{"formula": "Ta3ZrW2", "sg": "P4/mmm", "case": "under uniaxial strain of +3% in the [001] direction, other dimensions fixed", "xc": "LDA", "density of states within about 0.2 eV of the Fermi level [states/eV per atom]": 0.952, "energy relative to the unstrained cell [meV/atom]": 13.24, "uniaxial stress, positive in tension [GPa]": 8.145}
{"formula": "CdZnPb2As4", "sg": "I-4", "case": "constrained to the CdZnPb2Sb4 lattice", "xc": "HSE06", "density of states within about 0.2 eV of the Fermi level [states/eV per atom]": 0.045}
{"formula": "BaPdSnSi2", "sg": "I4mm", "xc": "PBEsol", "density of states within about 0.2 eV of the Fermi level [states/eV per atom]": 0.358, "shear modulus (Hill average) [GPa]": 40.98, "Young's modulus (Hill average) [GPa]": 105.0, "elastic constant C11 [GPa]": 129.9, "elastic constant C12 [GPa]": 56.59, "elastic constant C13 [GPa]": 55.81}
{"formula": "BaSr3Zn2", "sg": "P4mm", "case": "uniaxial strain ∥ [001]: +1%", "xc": "PBEsol+D3(BJ)", "density of states within about 0.2 eV of the Fermi level [states/eV per atom]": 0.789, "energy relative to the unstrained cell [meV/atom]": 0.378, "uniaxial stress, positive in tension [GPa]": 0.347}
{"formula": "AgCuO2", "sg": "C2/m", "xc": "LDA", "density of states within about 0.2 eV of the Fermi level [states/eV per atom]": 0.337, "mean Fermi velocity [10⁵ m/s]": 2.264}
{"formula": "SrPtZn", "sg": "P-6m2", "xc": "mBEEF", "density of states within about 0.2 eV of the Fermi level [states/eV per atom]": 0.384}
{"formula": "CoSn2", "sg": "I4/mcm", "case": "uniaxial strain ∥ [110]: -3%", "xc": "LDA+SOC", "density of states within about 0.2 eV of the Fermi level [states/eV per atom]": 0.523}
{"formula": "BaPt2As2", "sg": "I4/mmm", "xc": "HSE06", "density of states within about 0.2 eV of the Fermi level [states/eV per atom]": 0.381}
{"formula": "PbGe", "sg": "P63mc", "case": "constrained to the SnGe lattice", "xc": "BLYP", "density of states within about 0.2 eV of the Fermi level [states/eV per atom]": 0.095}
{"formula": "NiAs-type NbS", "case": "biaxial ε∥ = +1.5%, (10-10) plane", "xc": "vdW-DF3-opt1", "density of states within about 0.2 eV of the Fermi level [states/eV per atom]": 0.690, "mean Fermi velocity [10⁵ m/s]": 5.033, "energy relative to the unstrained cell [meV/atom]": 5.940, "mean in-plane stress, positive in tension [GPa]": 4.329}
{"formula": "Cs2AuCdI", "sg": "P4/nmm", "case": "at 8 GPa", "xc": "r2SCAN", "density of states within about 0.2 eV of the Fermi level [states/eV per atom]": 0.125}
{"formula": "Ta7Pt", "sg": "I4/mmm", "case": "-1.5% uniaxial strain along [100]", "xc": "r2SCAN", "density of states within about 0.2 eV of the Fermi level [states/eV per atom]": 0.672, "energy relative to the unstrained cell [meV/atom]": 2.773, "uniaxial stress, positive in tension [GPa]": -3.245}
{"formula": "Sc3As2S", "sg": "Immm", "case": "at 20 GPa", "xc": "PBEsol", "density of states within about 0.2 eV of the Fermi level [states/eV per atom]": 0.256}
{"formula": "Co3Si", "sg": "Pm-3m", "xc": "PBEsol", "density of states within about 0.2 eV of the Fermi level [states/eV per atom]": 1.384, "mean Fermi velocity [10⁵ m/s]": 1.896, "spin polarisation near the Fermi level [%]": -35.46, "largest spin moment on one atom [μB]": 0.379}
{"formula": "Ta3Nb4", "sg": "I4/mmm", "case": "biaxial ε∥ = -0.8%, (001) plane", "xc": "PBEsol", "density of states within about 0.2 eV of the Fermi level [states/eV per atom]": 1.455, "energy relative to the unstrained cell [meV/atom]": 1.294, "mean in-plane stress, positive in tension [GPa]": -1.722}
{"formula": "CrB4", "sg": "Immm", "case": "uniaxial strain ∥ [100]: -1.6%", "xc": "PBEsol", "density of states within about 0.2 eV of the Fermi level [states/eV per atom]": 0.085, "energy relative to the unstrained cell [meV/atom]": 2.680, "uniaxial stress, positive in tension [GPa]": -7.619}
{"formula": "ZrTaMo2", "sg": "Fm-3m", "case": "on the lattice of ZrTaNb2", "xc": "LDA (VWN)", "density of states within about 0.2 eV of the Fermi level [states/eV per atom]": 1.350, "mean Fermi velocity [10⁵ m/s]": 4.623}
{"formula": "HfCuAl", "sg": "P-6m2", "xc": "HSE06", "density of states within about 0.2 eV of the Fermi level [states/eV per atom]": 0.385, "shear modulus (Hill average) [GPa]": 76.40, "Young's modulus (Hill average) [GPa]": 190.7, "elastic constant C11 [GPa]": 229.4, "elastic constant C12 [GPa]": 62.48, "elastic constant C13 [GPa]": 95.49}
{"formula": "HfMoB4", "sg": "Immm", "xc": "optB86b-vdW", "density of states within about 0.2 eV of the Fermi level [states/eV per atom]": 0.268}
{"formula": "Zr3TiBi2Sb2", "sg": "P3m1", "xc": "PBEsol", "density of states within about 0.2 eV of the Fermi level [states/eV per atom]": 0.412, "shear modulus (Hill average) [GPa]": 44.74, "Young's modulus (Hill average) [GPa]": 116.1, "elastic constant C11 [GPa]": 126.7, "elastic constant C12 [GPa]": 72.74, "elastic constant C13 [GPa]": 81.15}
{"formula": "TaW3", "sg": "Immm", "case": "biaxial ε∥ = -1%, (001) plane", "xc": "HISS", "density of states within about 0.2 eV of the Fermi level [states/eV per atom]": 0.293, "mean Fermi velocity [10⁵ m/s]": 8.257, "energy relative to the unstrained cell [meV/atom]": 5.285, "mean in-plane stress, positive in tension [GPa]": -5.098}
{"formula": "La3Ga2", "sg": "I4/mmm", "case": "biaxial ε∥ = +3%, (001) plane", "xc": "AM05", "density of states within about 0.2 eV of the Fermi level [states/eV per atom]": 1.178, "mean in-plane stress, positive in tension [GPa]": 1.131}
{"formula": "ZrV2N", "sg": "P4/nmm", "xc": "PBEsol", "density of states within about 0.2 eV of the Fermi level [states/eV per atom]": 0.835, "shear modulus (Hill average) [GPa]": 72.62, "Young's modulus (Hill average) [GPa]": 196.2, "elastic constant C11 [GPa]": 357.0, "elastic constant C12 [GPa]": 198.2, "elastic constant C13 [GPa]": 127.3}
{"formula": "ZrInAl2", "sg": "I-4m2", "xc": "rev-vdW-DF2", "density of states within about 0.2 eV of the Fermi level [states/eV per atom]": 0.332, "mean Fermi velocity [10⁵ m/s]": 6.314}